Calculated properties

HfRuPtCu (Pmmm) | DFT-r2SCAN | Pt-site V<sub>zz</sub>: 18.4 ×10²¹ V/m² | Pt-site field-gradient asymmetry parameter: 0.25
YScPtAu (P4mm) | DFT-r2SCAN | Pt-site V<sub>zz</sub>: -5.43 ×10²¹ V/m² | Pt-site field-gradient asymmetry parameter: 0.00 | Au-site V<sub>zz</sub>: -4.74 ×10²¹ V/m² | Au-site field-gradient asymmetry parameter: 0.00 | unsigned quadrupole coupling constant (QCC) of Au: 62.7 MHz | position of the highest-frequency peak in the gold NQR spectrum: 31.3 MHz
La<sub>2</sub>Rh<sub>4</sub>AuGe<sub>3</sub> (P-4m2) | DFT-r2SCAN | Au-site V<sub>zz</sub>: 1.17 ×10²¹ V/m² | Au-site field-gradient asymmetry parameter: 0.00
CaAgAu<sub>2</sub> (Pmmn) | DFT-r2SCAN | Au-site V<sub>zz</sub>: 4.27 ×10²¹ V/m² | Au-site field-gradient asymmetry parameter: 0.54 | unsigned quadrupole coupling constant (QCC) of Au: 56.5 MHz | position of the highest-frequency peak in the gold NQR spectrum: 29.6 MHz
ZrAuGaAl (Pmmm) | DFT-r2SCAN | Au-site V<sub>zz</sub>: 20.1 ×10²¹ V/m² | Au-site field-gradient asymmetry parameter: 0.42
Sr<sub>2</sub>Ir<sub>2</sub>In (C2/c) | DFT-r2SCAN | Ir-site V<sub>zz</sub>: -11.8 ×10²¹ V/m² | Ir-site field-gradient asymmetry parameter: 0.55
Sc3AuO (I4/mcm) | DFT-r2SCAN | Au-site V<sub>zz</sub>: -1.38 ×10²¹ V/m² | Au-site field-gradient asymmetry parameter: 0.00 | unsigned quadrupole coupling constant (QCC) of Au: 18.3 MHz | position of the highest-frequency peak in the gold NQR spectrum: 9.14 MHz
Y<sub>2</sub>AuGe<sub>2</sub> (C2/m) | DFT-r2SCAN | Au-site V<sub>zz</sub>: 12.2 ×10²¹ V/m² | Au-site field-gradient asymmetry parameter: 0.20 | unsigned quadrupole coupling constant (QCC) of Au: 161 MHz | position of the highest-frequency peak in the gold NQR spectrum: 81.2 MHz
Rb<sub>3</sub>AuAt<sub>2</sub> (Immm) | r2SCAN+rVV10 | Au-site V<sub>zz</sub>: 1.74 ×10²¹ V/m² | Au-site field-gradient asymmetry parameter: 0.16 | unsigned quadrupole coupling constant (QCC) of Au: 23.0 MHz | position of the highest-frequency peak in the gold NQR spectrum: 11.5 MHz
CsK2Au3As2 (R-3m) | r2SCAN+rVV10 | Au-site V<sub>zz</sub>: -45.3 ×10²¹ V/m² | Au-site field-gradient asymmetry parameter: 0.09 | unsigned quadrupole coupling constant (QCC) of Au: 599 MHz | position of the highest-frequency peak in the gold NQR spectrum: 300 MHz
Pt<sub>2</sub>FeAl (P4/mmm) | DFT-r2SCAN | Pt-site V<sub>zz</sub>: 8.41 ×10²¹ V/m² | Pt-site field-gradient asymmetry parameter: 0.00
YCoIrGe<sub>2</sub> (I-4m2) | DFT-r2SCAN | Ir-site V<sub>zz</sub>: -3.48 ×10²¹ V/m² | Ir-site field-gradient asymmetry parameter: 0.02 | unsigned quadrupole coupling constant (QCC) of Ir: 68.6 MHz | position of the highest-frequency peak in the iridium NQR spectrum: 34.3 MHz
Ce4OS6 (P63mc) | DFT-r2SCAN | O-site V<sub>zz</sub>: 0.90 ×10²¹ V/m² | O-site field-gradient asymmetry parameter: 0.00 | unsigned quadrupole coupling constant (QCC) of O: 0.560 MHz | position of the highest-frequency peak in the oxygen NQR spectrum: 0.168 MHz
KOs(PO4)2 (R-3) | DFT-r2SCAN | Os-site V<sub>zz</sub>: -4.52 ×10²¹ V/m² | Os-site field-gradient asymmetry parameter: 0.30
Cs<sub>2</sub>AuI<sub>6</sub>Br (I4/mmm) | r2SCAN+rVV10 | Au-site V<sub>zz</sub>: 11.5 ×10²¹ V/m² | Au-site field-gradient asymmetry parameter: 0.00
TiNbRhAu (P4mm) | DFT-r2SCAN | Au-site V<sub>zz</sub>: -14.3 ×10²¹ V/m² | Au-site field-gradient asymmetry parameter: 0.00
AuSn<sub>4</sub>As<sub>3</sub> (R3m) | r2SCAN+rVV10 | Au-site V<sub>zz</sub>: -24.3 ×10²¹ V/m² | Au-site field-gradient asymmetry parameter: 0.00 | unsigned quadrupole coupling constant (QCC) of Au: 322 MHz | position of the highest-frequency peak in the gold NQR spectrum: 161 MHz
LaIrSn<sub>3</sub> (Pmn2<sub>1</sub>) | DFT-r2SCAN | Ir-site V<sub>zz</sub>: -7.80 ×10²¹ V/m² | Ir-site field-gradient asymmetry parameter: 0.78
HfMn<sub>4</sub>Pt<sub>15</sub> (P4/mmm) | DFT-r2SCAN | Hf-site V<sub>zz</sub>: -2.00 ×10²¹ V/m² | unsigned quadrupole coupling constant (QCC) of Hf: 163 MHz | position of the highest-frequency peak in the hafnium NQR spectrum: 34.9 MHz
Ag<sub>5</sub>Au (P-62m) | DFT-r2SCAN | Au-site V<sub>zz</sub>: 0.87 ×10²¹ V/m² | Au-site field-gradient asymmetry parameter: 0.00 | unsigned quadrupole coupling constant (QCC) of Au: 11.5 MHz | position of the highest-frequency peak in the gold NQR spectrum: 5.73 MHz
Hf3Pt2Al4 (C2/m) | DFT-r2SCAN | Pt-site V<sub>zz</sub>: -6.32 ×10²¹ V/m² | Pt-site field-gradient asymmetry parameter: 0.82
YIr4Zn8 (I4/mmm) | DFT-r2SCAN | Ir-site V<sub>zz</sub>: -28.5 ×10²¹ V/m² | Ir-site field-gradient asymmetry parameter: 0.06 | unsigned quadrupole coupling constant (QCC) of Ir: 562 MHz | position of the highest-frequency peak in the iridium NQR spectrum: 281 MHz
ScAu<sub>2</sub>Zn (P4/mmm) | DFT-r2SCAN | Au-site V<sub>zz</sub>: -7.56 ×10²¹ V/m² | Au-site field-gradient asymmetry parameter: 0.00
La<sub>2</sub>PtAu<sub>2</sub> (C2/m) | DFT-r2SCAN | Pt-site V<sub>zz</sub>: -30.8 ×10²¹ V/m² | Pt-site field-gradient asymmetry parameter: 0.78
Au<sub>2</sub>InSb (R-3m) | DFT-r2SCAN | Au-site V<sub>zz</sub>: 3.62 ×10²¹ V/m² | Au-site field-gradient asymmetry parameter: 0.00 | unsigned quadrupole coupling constant (QCC) of Au: 47.9 MHz | position of the highest-frequency peak in the gold NQR spectrum: 23.9 MHz
BaPdPtSn<sub>2</sub> (I-4m2) | DFT-r2SCAN | Pt-site V<sub>zz</sub>: 5.08 ×10²¹ V/m² | Pt-site field-gradient asymmetry parameter: 0.00
PtCuGa<sub>4</sub> (P4/mmm) | DFT-r2SCAN | Pt-site V<sub>zz</sub>: -0.96 ×10²¹ V/m² | Pt-site field-gradient asymmetry parameter: 0.00
SrAuScTe<sub>3</sub> (Cmcm) | r2SCAN+rVV10 | Au-site V<sub>zz</sub>: 6.64 ×10²¹ V/m² | Au-site field-gradient asymmetry parameter: 0.54
Mg2Pt2Ga3 (C2/m) | DFT-r2SCAN | Pt-site V<sub>zz</sub>: 11.5 ×10²¹ V/m² | Pt-site field-gradient asymmetry parameter: 0.93
CaAuF<sub>6</sub> (P-1) | DFT-r2SCAN | Au-site V<sub>zz</sub>: -17.3 ×10²¹ V/m² | Au-site field-gradient asymmetry parameter: 0.04
K<sub>3</sub>Au<sub>2</sub> (Immm) | DFT-r2SCAN | Au-site V<sub>zz</sub>: -11.1 ×10²¹ V/m² | Au-site field-gradient asymmetry parameter: 0.66 | unsigned quadrupole coupling constant (QCC) of Au: 146 MHz | position of the highest-frequency peak in the gold NQR spectrum: 78.3 MHz
Nd<sub>3</sub>Au<sub>3</sub>Sb<sub>4</sub> (I-43d) | r2SCAN+rVV10 | Au-site V<sub>zz</sub>: -0.62 ×10²¹ V/m² | Au-site field-gradient asymmetry parameter: 0.00 | unsigned quadrupole coupling constant (QCC) of Au: 8.17 MHz | position of the highest-frequency peak in the gold NQR spectrum: 4.09 MHz